First-principles data

Formula & Symmetry & System & Theory & Remark & Result & lab value \\
\hline
In$_2$O$_3$ with an amorphous structure & - & 108 O atoms, pristine, quenched model 5 & r2SCAN with semicore states & such values missed their lab check; a learned potential made the glass & mean abs(C_Q) of O-17 over all sites 2.91 MHz; average absolute nuclear quadrupole coupling constant (C_Q) of ¹⁷O for the 30 sites with 3-fold metal coordination 4.51 MHz; average absolute nuclear quadrupole coupling constant (C_Q) of ¹⁷O for the 76 sites with 4-fold metal coordination 2.28 MHz & - \\
clean (0001) surface of ruthenium & - & band of the symmetric C-H stretch of CH2 bonded to C and three Ru (one mode per cell) at the reacting site before the step Et* → CH2=CH2* + H* (earlier: Et is adsorbed alone), cell covering 1.0 square nanometres & PBEsol & - & bond length averaged over the stretching bonds 1.182 Å & - \\
a-GaZnO (Ga:Zn = 2:1) & - & O atom (bonded to 2 Ga and 1 Zn at 1.84 to 1.94 Å), pristine, quenched model 3 & LAK on r2SCAN geometries & such values missed their lab check; a learned potential made the glass & nuclear quadrupole coupling constant C_Q of ¹⁷O 5.80 MHz & - \\
layered hexagonal phase of AlN containing zinc at 8.33% and titanium at 8.33% of the cation sites, constrained to stay flat & - & on a wurtzite-phase (0001) template at -3% epitaxial strain, single quasirandom Al$_{40}$Zn$_4$Ti$_4$N$_{48}$ supercell & HSE06 on r2SCAN+rVV10 geometries & this method missed its lab check & calculated band gap (counting any defect levels) 2.51 eV & - \\
adsorbate-free Pt(111) & - & reaction Cu(acac)2 → Cu(acac)* + acac* (dissociative adsorption), cell cross-section 1.07 nm² parallel to the surface & RPBE//r2SCAN+rVV10 & not checked against measurements; its electronic state is in doubt & ΔE$_{ads}$ before reaction (negative if bound) 0.88 eV & - \\
low quartz (SiO$_2$) & - & sulfur dopant on an oxygen site (SO), μ$_i$ = μ$_i$(pure element) for every species & HSE06 & not checked against measurements & defect formation energy ΔH$_D$,q (q = +2, E$_F$ = E$_V$) 1.95 eV & - \\
B diffusion along the Σ3 (110) twist grain boundary in bcc Mo & - & - & RPBE & the same calculation in r2SCAN missed its lab check & ΔE$_{seg}$ (reference: most stable solute site in bulk Mo, negative = segregation favored) -1.17 eV & - \\
capacitor at V = 0 (film: wurtzite Al$_{0.67}$Sc$_{0.33}$N (0001), both electrodes: TiN (111) with Ti termination) & - & 8 cation planes thick, ordered alloy with zigzag chains of the rarer cation, rock-salt TiN strained to fit the film, single domain, with Si in place of all the outermost cations at its top interface, polarized toward the top interface & r2SCAN+rVV10 & not checked against measurements; the electrode is strained by up to 5.6% & fraction of the bulk out-of-plane polarization retained at the center of the film 107 % & - \\
MgZnSe$_2$ & No. 115 & arsenic dopant on a magnesium site (AsMg), chemically ordered alloy & DD-RSH-CAM & - & (3+/2+) defect level above the top of the valence band 0.46 eV; (3+/2+) defect level below the bottom of the conduction band 3.30 eV; (2+/+) defect level above the top of the valence band 0.90 eV; (2+/+) defect level below the bottom of the conduction band 2.85 eV; (+/0) defect level above the top of the valence band 2.38 eV; (+/0) defect level below the bottom of the conduction band 1.37 eV & - \\
wurtzite ZnO & - & manganese dopant on a zinc site (MnZn), charge state 0, 5 unpaired spins, defect concentration 1e20 cm⁻³, isotropic average & r2SCAN + T-matrix and Boltzmann transport & this method missed its lab check; leaves out scattering by the defect's spin or reorientation & phonon heat conductivity at a temperature of 200 K 76.3 W m-1 K-1; phonon heat conductivity at a temperature of 400 K 32.0 W m-1 K-1; phonon heat conductivity at a temperature of 600 K 19.3 W m-1 K-1 & - \\
amorphous In-Ga-Zn oxide (In:Ga:Zn = 1:4:1) & - & O atom (bonded to 3 Ga and 1 Zn; 3.77 Å from the defect) at an O vacancy holding two H (charge +2; as one H on metal and a hydroxyl; the missing O was bonded to 2 Ga and 1 Zn; nearest metals Ga at 1.8 Å, Ga at 1.9 Å, Zn at 2.6 Å, Ga at 2.9 Å and Ga at 3.7 Å) & HSE06 on r2SCAN geometries & such values missed their lab check; a learned potential made the glass & nuclear quadrupole coupling constant C_Q of ¹⁷O -3.82 MHz & - \\
a-InZnO (In:Zn = 1:1) & - & Zn atom (bonded to 4 O; 3.39 Å from the defect) at an O vacancy (charge +2; the missing O was bonded to 1 In and 2 Zn; nearest metals Zn at 2.0 Å, In at 2.1 Å, Zn at 2.4 Å, Zn at 3.4 Å and Zn at 3.4 Å) & LAK on r2SCAN geometries & such values missed their lab check; a learned potential made the glass; includes a lasting rearrangement of the glass & ⁶⁷Zn quadrupolar coupling constant C_Q 33.2 MHz & - \\
Ir & No. 225 & ruthenium as a solute on the (111) face, unreconstructed stepped (332) surface, 12.5 Å wide terraces, close-packed B steps with triangular microfacets, one step-edge Ir replaced by Ru every 8.1 Å along the edge & PBEsol & - & magnetic moment on the Ru atom 0.0 μ_B & - \\
monoclinic ZrO2 & P21/c & C on O's site next to Mg on Zr's site, charge +1, spin 1/2, on the O site with 3 Zr at a mean 2.09 Å, about C1 symmetry, nucleus: O with 1 C at 1.40 Å and 2 Zr at 2.12 to 2.17 Å, 1.4 Å from the atom with the most spin & r2SCAN on HSE06 geometries & this charge is never the stable one & ¹⁷O nuclear quadrupole coupling e²Qq/h -6.19 MHz; local spin population from Voronoi analysis 0.087 electrons & - \\
dimethylbis(dimethylamino)silane on a bare Al(111) slab & - & undissociated, 0.91 molecules/nm² & rev-vdW-DF2 & - & shortest N-Al bond length between adsorbate and surface 2.21 Å & - \\
zinc-blende CdTe & F-43m & Al on Cd's site & HSE06 + a hydrogenic model with r2SCAN's band mass & spin-orbit coupling matters here, and is left out; this method missed its lab check & (+/0) defect level above the top of the valence band 1.56 eV; (+/0) defect level below the bottom of the conduction band 0.01 eV & CdTe (F-43m): defect level below the conduction band = 0.014 eV (for Al, donor on Cd site) \\
Co monomer at a close-packed step on Pd(100) & - & - & transition-state theory on RPBE with PBEsol's prefactor & the same calculation in r2SCAN+rVV10 missed its lab check on barriers; the slab's magnetism may be an artefact & interlayer mass-transport rate per path, hopping mechanism, downward, at 25 °C 1.7e-06 s⁻¹; interlayer mass-transport rate per path, hopping mechanism, downward, at 100 °C 0.0083 s⁻¹; interlayer mass-transport rate per path, hopping mechanism, downward, at 250 °C 140 s⁻¹; interlayer mass-transport rate per path, hopping mechanism, downward, at 400 °C 29000 s⁻¹ & - \\
Ge dangling bond (backed by two Si and one Ge) with added OH near the interface of SiO2 on relaxed Si0.25Ge0.75(001) & - & 0.9 angstroms inside the Si$_{0.25}$Ge$_{0.75}$ from interface 1 & r2SCAN & one site in one model; shallow levels aren't counted; a lower structure may be missing & q (E$_{VBM}$ ≤ E$_F$ ≤ E$_{CBM}$, Si$_{0.25}$Ge$_{0.75}$) 0.00 e & - \\
(100) facet of LiF & - & ligand transfer F* + CH3OH → OCH3* + HF, which hands OCH3 to a top Li atom (originally bonded to 5 F), simulation cell with a 1.18 nm² cross-section parallel to the surface & ωB97M-V//r2SCAN+rVV10 & not checked against measurements & adsorption energy of the reactant in the initial state, negative when bound -0.40 eV; overall reaction energy, separated reactants to separated products 1.00 eV; energy change from the separated reactants to the products as adsorbed, desorption not included 0.60 eV; ΔE$_{des}$ of the gaseous product 0.40 eV & - \\
monoclinic HfO2 & P21/c & N on O's site next to N on O's site, in its lowest form at each charge & r2SCAN & the supercell may bias an open shell's anisotropy; not checked against measurements & lowest eigenvalue of the elastic dipole tensor in charge state +3, with the Fermi level at the VBM (positive for lattice expansion) 0.4 eV; middle principal elastic dipole moment at charge +3, Fermi level at VBM (sign convention: positive expands the crystal) 8.0 eV; P$_{max}$(q = +3, E$_F$ = E$_{VBM}$), largest eigenvalue of the elastic dipole tensor (positive = expansion) 8.8 eV & - \\
NiAl (CsCl-type) Σ9[1$\bar{1}$0](221) STGB with Co on Ni sites & - & GB solute coverage = 4.06 atoms nm⁻² & LDA & a lower structure may exist; the solute's site lies off the boundary plane; the functionals differ on the solute's moment & local magnetic moment on the Co solute 0.00 μ_B & - \\
Si atom occupying an Ni site in amorphous Ni$_{50}$Ta$_{50}$ & - & site-averaged & RPBE on r2SCAN geometries & not checked against measurements; a learned potential made the glass; only 2 sites gave a value; sites were chosen for an easy hop of the host's atom & binding energy of the solute–V_Ni pair at neighbouring sites (positive = bound) -0.04 eV; activation barrier for a jump into an adjacent vacant Ni site 1.29 eV & - \\
a-GaZnO (Ga:Zn = 1:5) & - & O atom (bonded to 1 Ga and 3 Zn; 3.62 Å from the defect) at an O vacancy with one H 2.3 Å away (charge -1; as H on metal; the missing O was bonded to 2 Ga and 1 Zn; the metals nearest to the vacant site are Ga at 1.6 Å, Ga at 1.8 Å, Zn at 2.5 Å, Zn at 2.9 Å and Zn at 3.3 Å) & HSE06 on r2SCAN geometries & such values missed their lab check; a learned potential made the glass; metals trap two of the electrons, and in HSE06 such forms are almost never as stable as charge +1 & nuclear quadrupole coupling constant C_Q of ¹⁷O -1.33 MHz & - \\
the gas-phase ion-pair formation e⁻ + Cr(CO)4(OH2) → Cr(CO)4⁻ + H2O⁺ + e⁻ & - & - & ωB97M-V//ωB97X-D3(BJ) & not checked against measurements & thermochemical threshold at 0 K 11.94 eV & - \\
gas-phase reaction Ti(N(CH3)2)4 + SiH3NHSiH3 → Ti(N(SiH3)2)(N(CH3)2)3 + HN(CH3)2 & - & second reactant: a molecular model of an imide bridge; surface modeled: silicon nitride & r2SCAN-D4//ωB97X-D3(BJ) & not checked against measurements & ΔH$_r$(T = 298 K) -24.9 kJ/mol & - \\
a-InGaZnO (In:Ga:Zn = 1:2:1) & - & Ga atom (bonded to 5 O; to 4 O without the defect; 2.51 Å from the defect) at interstitial H (charge +1; as a hydroxyl; nearest metals Ga at 2.5 Å, Ga at 2.5 Å, Zn at 2.9 Å, In at 3.0 Å and In at 3.9 Å) & LAK on r2SCAN geometries & such values missed their lab check; a learned potential made the glass; the sign means little, as η is near 1 & gallium-71 quadrupolar coupling C_Q -20.6 MHz & - \\
otherwise bare Ge(001)-(2×1) & - & reaction SiCl2* → SiCl* + Cl* (decomposition of an adsorbed fragment; the group's Cl moves to a surface Ge atom that is two bonds from its site) bridging the two atoms of one dimer (Ge and Ge), cell cross-section 2.56 nm² parallel to the surface & rev-vdW-DF2//r2SCAN+rVV10 & not checked against measurements & energy change of the reaction 0.17 eV & - \\
clean (1$\bar{1}$02) facet of α-phase Al$_2$O$_3$ & - & ordered monolayer of the carboxylic acid C11H5F17O2 (R-COOH → RCOO* + H*, R = 1H,1H,2H,2H-perfluorodecyl, H* on a surface anion) & r2SCAN+rVV10 on rev-vdW-DF2 geometries & not checked against measurements; a small difference, which magnifies errors & differential reaction energy per molecule from 2.05 to 2.74 molecules/nm² (negative = favorable) -3.9 eV; differential reaction energy per molecule from 2.74 to 3.08 molecules/nm² (negative = favorable) -3.9 eV & - \\
hexagonal La$_2$O$_3$(0001) hydroxylated to 10.0 OH groups/nm² & - & surface O atom (bonded to H and 2 La; 0.2 Å above the adsorbate-free surface's top heavy atom) beside reacted F2 (split into 2 × F (on La)), coverage 0.83 × 10¹⁴ cm⁻² & r2SCAN ΔSCF on r2SCAN+rVV10 geometries & its lab check passed, but had no case like this; one of several forms of this termination; the surface is metastable, as it has a lower form; the substrate's O line converged slowly; other products may be lower & initial-state contribution to the substrate-referenced oxygen 1s binding-energy shift 0.60 eV & - \\
Ga$_2$O$_3$ with an amorphous structure & - & Ga atom (bonded to 5 O; 3.78 Å from the defect) at an O vacancy holding one H (charge +1; as H on metal; the missing O was bonded to 3 Ga; nearest metals Ga at 1.9 Å, Ga at 1.9 Å, Ga at 2.2 Å, Ga at 3.2 Å and Ga at 3.4 Å) & LAK on r2SCAN geometries & such values missed their lab check; a learned potential made the glass & gallium-71 quadrupolar coupling C_Q -10.9 MHz & - \\
wurtzite AlN & P63mc & Li on Al's site next to S on N's site, charge +1, spin 1, about Cs symmetry, nucleus: Al with 4 N at 1.86 to 1.93 Å, 1.93 Å from the atom with the most spin, mean of 2 alike & PBEsol on HSE06 geometries & - & ²⁷Al C$_Q$ 6.36 MHz; local spin population from Voronoi analysis 0.005 electrons & - \\
F-terminated Si(100)-(2×1) (one F per dimer atom) & - & C atom (in C2H6N; bonded to 3 H and N; one of 2 alike) of reacted ZrCp(NMe2)3 (split into C9H17FN2Zr (with F from the slab, on F) and C2H6N (on Si)), coverage 0.85 × 10¹⁴ cm⁻² & PBEsol ΔSCF on r2SCAN+rVV10 geometries & its lab check passed, but had no case like this; other products may be lower & C 1s core ionization energy (relative to the vacuum level of the surface with no adsorbate, calibrated using one experimental peak) 290.95 eV & - \\